Calculated properties

When a Ga atom (bonded to 4 O at 1.84 to 1.94 Å) in amorphous In-Ga-Zn oxide (In:Ga:Zn = 1:4:1) (defect-free, quenched sample 8) is calculated with HSE06 on r²SCAN geometries (remark: such values missed their lab check; a learned potential made the glass), the NQCC C_Q for Ga-71 is -13.4 MHz. We ran DD-PBE0 on HSE06 geometries on vanadium at the Zr position in baddeleyite (zirconium oxide) (charge +2, spin 1/2, about C1 symmetry, nucleus: O with 1 V at 1.71 Å and 2 Zr at 2.28 to 2.45 Å, 2.6 Å from the atom with the most spin) (remark: a lower, rearranged state exists) and found that its ¹⁷O Fermi contact term is -4.28 MHz, its anisotropic part b of the ¹⁷O hyperfine interaction (A∥ = a$_{iso}$ + 2b) is -4.25 MHz, its ¹⁷O quadrupole coupling constant is -1.71 MHz and its Voronoi atomic spin population ρ is 0.023 electrons. We ran DD-PBE0 on HSE06 geometries on a S$_{O}$-V$_{O}$ pair in beta-gallia (charge +1, spin 1/2, on the O site with 3 Ga at a mean 1.91 Å and the O site with 3 Ga at a mean 1.91 Å, about C1 symmetry, nucleus: Ga with 3 O at 1.85 to 1.89 Å, with the most spin) (remark: this charge is never the stable one; the isotropic part lacks core polarization) and found that its isotropic hf interaction constant a of ⁶⁹Ga is 2140 MHz and its ⁶⁹Ga anisotropic hyperfine parameter b (A∥ = a + 2b) is 64.1 MHz. We ran rev-vdW-DF2 on the splitting of surface-bound W(CH$_{3}$)$_{6}$ into adsorbed W(CH$_{2}$)(CH$_{3}$)$_{5}$ and one hydrogen adatom on the silicon-terminated (112) face of tetragonal WSi$_{2}$ precovered with 6.4 chlorine atoms per square nanometer (in-plane cell area 1.24 nm²) (remark: this method missed its lab check on clean surfaces' barriers; the surface itself rearranges; an adsorbed state may be short-lived; only a state on top of the layer, and a chemisorbed one may have been missed; the layer has a lower arrangement that the search missed; the layer rearranges into a higher form than its reference, and a lower one may exist; may include a further rebuilding of the surface; only an estimate, as no saddle converged) and found that its E$_{a}$ from the adsorbed reactant is 1.03 eV. We ran DFT-HSE06 on an As$_{Si}$-Se$_{Si}$ pair in diamond cubic elemental silicon (Fd$\bar{3}$m) (charge 0, spin 1/2, about C3v symmetry, nucleus: Si with 4 Si at 2.36 Å, 5.81 Å from the atom with the most spin, mean of 6 alike) (remark: probably depends on the cell's size; the isotropic part lacks core polarization) and found that its ²⁹Si principal hyperfine coupling constant (smallest in magnitude) is -19.8 MHz, its intermediate-magnitude principal value of the ²⁹Si hyperfine tensor is -20.0 MHz and its ²⁹Si HF tensor principal value A$_{ii}$ (largest in magnitude) is -21.3 MHz. We ran r²SCAN+rVV10 on a surface Ta atom (bonded to 5 N, and to O of the adsorbate; 0.6 Å below the adsorbate-free surface's top heavy atom) beside intact adsorbed AlMe2(OiPr) on distorted cubic TaN(100) without adsorbates (surface coverage 0.65 nm⁻²) (remark: the thin slab distorts; the surface is metastable, as it has a lower form) and found that its distance from Ta to its nearest bonded N neighbour is 2.24 Å, its longest Ta–N bond length is 2.35 Å and its distance from surface Ta to the bonded O atom of the adsorbate is 2.14 Å. We ran DFT-r2SCAN on the Mn-N pair (Mn on Ru's site and interstitial N) in Ru (P63/mmc) (96-site supercell, 4.26 Å apart, sharing 1 host neighbour, N beside 6 Ru) and found that its relaxation volume difference ΔΩ$_{rel}$ (pair minus sum of isolated defects) is -0.3 Å³, its max. displacement of a matrix atom is 0.15 Å, its Bader charge on Mn is 0.68 e, its d$_{min}$(Mn-Ru) is 2.57 Å, its off-center displacement of Mn is 0.01 Å and its Bader charge on N is -1.09 e. We ran r²SCAN with HSE06 band edges on an Ag$_{Sr}$ center in cubic perovskite strontium titanium oxide (using elemental reference phases for the atomic chemical potentials) (remark: not checked against measurements) and found that its formation energy with the Fermi level at midgap is 7.05 eV and its equilibrium charge state for a mid-gap Fermi level is -1 e. When N substituting for O near the a-Al$_{2}$O$_{3}$/a-InGa$_{3}$Zn$_{2}$O$_{8}$ interface (site in the amorphous InGa$_{3}$Zn$_{2}$O$_{8}$ film, 0.2 Å off interface 1, bonds to 1 aluminum, 1 gallium and 1 zinc) is calculated with DFT-HSE06 (remark: one site in one model; a nearby site is lower; a lower state of another sort isn't counted; includes a wider rearrangement of the stack; not converged with the cell's size; an unsure charge correction; its depth differs with its charge; this method missed its lab check), the U_eff (q = +4) is 0.84 eV. We ran DFT-HSE06 on a Ge$_{Ga}$-N$_{i}$ pair in α-gallium(III) nitride (charge +1, spin 1/2, about C1 symmetry, nucleus: Ga with 4 N at 1.91 to 1.94 Å, 2.64 Å from the atom with the most spin) (remark: the isotropic part lacks core polarization) and found that its smallest-magnitude principal value of the ⁶⁹Ga hyperfine tensor is 70.4 MHz, its gallium-69 hyperfine parameter along the principal axis of second-strongest coupling is 71.8 MHz and its principal value of A(⁶⁹Ga) with the greatest magnitude is 111 MHz. We ran RPBE on r²SCAN geometries on Ga diffusing by the vacancy mechanism in tungsten semicarbide (P$\bar{3}$1m) (W sublattice, paired with V_W, rich limits at the elemental references or the onset of spontaneous vacancy formation, other compounds not considered) (remark: the same calculation in r2SCAN missed its lab check; diffusion in real samples may be far faster) and found that its E$_{a}$ for diffusion, equilibrium c$_{v}$, W-rich is 3.78 eV and its E$_{a}$ for diffusion, equilibrium c$_{v}$, C-rich is 3.73 eV. When a Hf$_{Al}$-Si$_{Al}$ pair in rhombohedral lanthanum aluminum oxide (q = +2) is calculated with DFT-r2SCAN (remark: such values missed their lab check), the defect-induced change in the 1s binding energy of one oxygen atom 3.9 Å from the center of the defect (initial-state model, relative to the perfect crystal) is 0.66 eV. When Rh(100): cyclo[C(CH$_{2}$)CHCHCHCH]* → cyclo[C(CH)CHCHCHCH]* + H* is calculated with rev-vdW-DF2 (remark: not checked against measurements), the ΔE of reaction with adsorbates at infinite separation is 0.28 eV. When AlBrCl adsorbed on Al-terminated D023-ZrAl3(110) is calculated with optB88-vdW//rev-vdW-DF2 (remark: the same calculation in rev-vdW-DF2 missed its lab check), the ΔE$_{f}$ [Al(s), HBr(g), HCl(g), H$_{2}$(g) reference] is -3.64 eV. We ran a mean-field microkinetic model on rev-vdW-DF2 (worse than guessing on published processes) on CoSi$_{2}$ thermal ALD (CpCo(CO)2 → SiHCl$_{3}$ → H$_{2}$) on Co/Si-terminated CoSi$_{2}$(110) (doses: 10 Pa for 2 s then 100 Pa for 10 s then 100 Pa for 10 s, with 5 s purges) (remark: this model missed its lab check; the precursor already loosens a ligand as it lands; the model has no sink for the precursor's carbon, so any that stays limits growth; no growth of CoSi2; that may be false, as this functional puts deposition too far uphill; not yet steady) and found that its net Co atom uptake per ALD cycle at 100 °C is 0.00 atoms/nm² and its net Si atom uptake per ALD cycle at 100 °C is 0.00 atoms/nm². When the reaction Mg* + F* + iPrOH(g) → Mg(OiPr)* + HF(g) at a top Mg atom (originally bonded to 5 F) on (110)-oriented MgF$_{2}$ surface (surface area of 1.58 nm² per cell) is calculated with r²SCAN+rVV10 (remark: not checked against measurements), the reaction energy of the ligand's uptake is 0.34 eV. We ran DD-r²SCAN on a Re$_{Cd}$ center in zinc-blende cadmium(II) telluride (F$\bar{4}$3m) (net spin moment: 0 μB for charge +1, 1 μB for charge 0, metastable defect configuration for charge 0) (remark: a lower electronic state was found) and found that its (+1/0) CTL above the VBM is 1.37 eV and its (+1/0) CTL below the CBM is 0.43 eV. We ran DFT-HSE06 on Mg on Hf's site next to Ta on Hf's site in HfZrO4 (Pc) (polar orthorhombic phase, Hf and Zr in alternate (001) planes, charge -2, spin 1/2, about C1 symmetry) and found that its total hafnium spin population is 0.01 electrons, its total magnesium spin population is 0.00 electrons, its total oxygen spin population is 0.23 electrons, its total tantalum spin population is 0.69 electrons and its total zirconium spin population is 0.07 electrons. We ran r²SCAN molecular dynamics on the recoil ejection of H2O from the surface of initially bare amorphous InGaZnO4, then modified (added HCl: 6.0 per nm²) (kick along the outward normal to the group H2O as a whole, which has 1 O-Ga bond to the surface and whose O lies 1.87 Å below the highest atom, 1.16 nm² cell at 0 K, one trajectory after a recoil of 2.936 eV) (remark: may be off, as the trajectory didn't conserve energy well; a learned potential made the glass) and found that its F$_{restoring}$ on H$_{2}$O at t = 10.3 fs is 1.97 eV/Å, its F$_{restoring}$ on H$_{2}$O at t = 20.8 fs is 1.54 eV/Å, its F$_{restoring}$ on H$_{2}$O at t = 35.8 fs is 0.85 eV/Å, its F$_{restoring}$ on H$_{2}$O at t = 55.3 fs is 0.45 eV/Å, its F$_{restoring}$ on H$_{2}$O at t = 80.8 fs is 0.20 eV/Å and its F$_{restoring}$ on H$_{2}$O at t = 110.8 fs is 0.04 eV/Å. When Ca adatom on suspended single-layer 1H-MoS$_{2}$ with a single Re_Mo substitution is calculated with HSE06+rVV10 on r²SCAN+rVV10 geometries (remark: not checked against measurements), the through-plane migration barrier across the sheet from the landing site is 5.43 eV. We ran DFT-r2SCAN on a Zn atom (neighbours O at 1.86, 1.87 and 1.97 Å; nearest metal Zn at 2.91 Å; 2.49 Å from the defect) at an O vacancy (charge +2; the missing O was bonded to 4 Zn; nearest metals Zn at 1.9 Å, Zn at 2.2 Å, Zn at 2.5 Å, Zn at 2.5 Å and Zn at 3.3 Å) in amorphous oxide of In and Zn in the atomic ratio 1:5 (remark: such values missed their lab check; a learned potential made the glass) and found that its ⁶⁷Zn quadrupolar coupling constant C_Q is 51.7 MHz and its quadrupolar asymmetry is 0.50. We ran rev-vdW-DF2//r²SCAN+rVV10 on the reaction 1/2 Cl2(g) → Cl(surface) on initially bare Si0.5Ge0.5(100), with buckled dimers (p(2×2)), after adsorbing 9.8 Cl per nm² (1.23 nm² cell) (remark: r2SCAN+rVV10 missed its lab check on metals; a rebuilt layer, which a real surface needn't reach; one random arrangement of the alloy) and found that its mean ΔE$_{rxn}$ from zero up to this coverage is -2.05 eV and its mean energy change of the reaction on going from 8.2 nm⁻² to this coverage is -1.67 eV. We ran r²SCAN ΔSCF on r²SCAN+rVV10 geometries on a C atom (in C4H10AlO; bonded to H, O and 2 C) of the adsorbed product of the step O-H* + AlMe2(OiPr) → O-AlMe(OiPr)* + CH4 on amorphous HfO2 with 6.7 OH per nm² (coverage 0.84 per nm²) (remark: not checked against measurements; one small patch, and a learned potential made the glass; the product may have lower forms) and found that its ΔBE(C 1s) vs. C bonded to H, O and 2 C in AlMe2(OiPr)(g) is -0.80 eV, its initial-state part of the C 1s shift (relative to C bonded to H, O and 2 C in gaseous AlMe2(OiPr)) is 0.27 eV and its final-state part of the C 1s core-level shift relative to C bonded to H, O and 2 C in gas-phase AlMe2(OiPr) is -1.07 eV. We ran LAK with a full core hole on r²SCAN geometries on an O atom (of a hydroxyl; neighbours Ga at 1.93 Å (which has 5 O), In at 2.25 Å (6 O); H at 0.971 Å; 0.97 Å from the defect) at interstitial H (charge +1; as a hydroxyl; nearest metals Ga at 2.3 Å, Ga at 2.6 Å, In at 2.7 Å, Zn at 3.2 Å and In at 3.2 Å) in amorphous 4:1:1 indium-gallium-zinc oxide (broadening = 1 eV, energy calibrated to expt. ZnO peak) (remark: not checked against measurements; a learned potential made the glass) and found that its O K-edge absorption cross section at the 1st of 2 peaks is 1.75 Mb and its O K-edge absorption cross section at the 2nd of 2 peaks is 0.70 Mb.